compound	system	functional	remark	highest optical phonon frequency at Γ [cm⁻¹]
D022 WNi3	at p = 5 GPa	HSE06	without LO-TO splitting	286